Calculations on orthorhombic SnGeO4 (space group #47) ([100] axis strained uniaxially by +1.5%) with r²SCAN yield a computed direct gap Eg,dir of 1.456 eV. Calculations on rhombohedral In3Ga2AsSb4 (space group #160) ([0001] axis strained uniaxially by -2.25%) with HISS+SOC yield a computed direct gap Eg,dir of 0.279 eV, a ΔE vs. the undeformed cell of 5.207 meV atom⁻¹ and a σ (uniaxial, tension positive) of -2.415 GPa. With DFT-LDA, we obtain for trigonal Al2BAs3 (space group #156) (external pressure of 3 GPa) a computed direct gap Eg,dir of 0.536 eV. Calculations on trigonal Hf3S4Se2 (space group #156) with DD-RSH-CAM yield a computed direct gap Eg,dir of 2.305 eV. Calculations on tetragonal BaSe2S (space group #113) ([100] axis strained uniaxially by -1%) with HSE yield a computed direct gap Eg,dir of 1.957 eV, a ΔE vs. the undeformed cell of 0.263 meV atom⁻¹ and a σ (uniaxial, tension positive) of -0.297 GPa. With optB88-vdW, we obtain for triclinic PtS2Cl6 (space group #2) (external pressure of 6 GPa) a computed direct gap Eg,dir of 1.659 eV. With PBE0, we obtain for monoclinic KNaAg2C4N4 (space group #10) (external pressure of 6 GPa) a computed direct gap Eg,dir of 4.564 eV. Experiment gives AgInS2 (tetragonal chalcopyrite, I-42d) a band gap of 1.87 eV. Calculations on CuAu-type AgInS2 with evGW0@r2SCAN yield a computed direct gap Eg,dir of 1.282 eV.